Calculated properties

[r2SCAN meta-GGA] Nb4AlC2 (Cmcm), Ge incorporated on the Al sublattice, 1 out of 4: a = 3.294 angstrom, b-axis lattice constant = 10.57 angstrom, lattice constant c = 11.26 angstrom, average bond length at the dopant site (6 nearest neighbors) = 2.639 angstrom, per-atom volume change ΔV/V0 = -0.293 %
[r2SCAN meta-GGA] SnGe5 (P1), Si incorporated on the Sn sublattice (site 2 of 2), 1 out of 6: a = 4.096 angstrom, b-axis lattice constant = 8.197 angstrom, lattice constant c = 9.164 angstrom, average bond length at the dopant site (4 nearest neighbors) = 2.425 angstrom, per-atom volume change ΔV/V0 = -1.747 %